Computed values

Ti2Rh3Ge (Cmmm) by r2SCAN → Drude plasma energy ħΩ_p 4.17 eV, root mean square (RMS) electron velocity on the Fermi surface 3.44 ×10⁵ m/s, λ × ρ0 10.9 ×10⁻¹⁶ Ω m², minimum plasma frequency 2.42 eV, largest principal value of ωp 6.13 eV, resistivity × MFP along the best axis 5.84 ×10⁻¹⁶ Ω m²
Hf2Cu2Al (P4/mbm) by r2SCAN → L* (CIELAB colour) 80, CIELAB a* 0.00, CIE b* 3, chroma in the CIE L*a*b* colour space 3
Ag2IF (Cmce) by r2SCAN+rVV10 → ΔEf -0.72 eV/atom
Sc4Pd2AgAu (R-3m) by r2SCAN → average Sc Bader charge 1.61 e, average Pd Bader charge -1.64 e, average Ag Bader charge -1.29 e, average Au Bader charge -1.85 e